Computed values

When Pu2SeF4 (R-3m) is calculated with HSE06, the calculated smallest direct band-gap energy Eg,dir is 2.30 eV.

We ran r2SCAN on Ba2YHO3 (P4/nmm) and found that its Bader partial charge averaged over Ba sites is 1.51 e, its Bader partial charge averaged over Y sites is 2.12 e, its Bader partial charge averaged over O sites is -1.46 e and its Bader partial charge averaged over H sites is -0.75 e.

When VY2O5 (C2/c) is calculated with r2SCAN+U, the energy above the ground-state hull is 68 meV per atom and the density is 4.57 g/cm³.

When ordered LaAs0.25P0.75 (Cmmm) is calculated with HSE06, the calculated energy band gap is 0.07 eV.